First-principles data

Within PET-OMat-S (machine-learned potential), tetragonal CoFe₂Ni₂ (space group I4mm) is found to have a formation energy of 0.03 eV/atom.